DFT results

We ran r2SCAN+rVV10 on a surface Si atom (bonded to 3 Si, and to O of the adsorbate; level with the adsorbate-free surface's top heavy atom) beside reacted MeCHO (turned into C2H5O (with H from the slab, on Si)) on Si(100)-(2×1) with the dangling bond of every dimer atom saturated by one H (θ = 0.85 nm⁻²) (remark: other products may be lower) and found that its min. Si-Si bond distance is 2.37 angstrom, its Si-Si bond length (max) is 2.40 angstrom and its Si–O bond length to the adsorbate is 1.65 angstrom.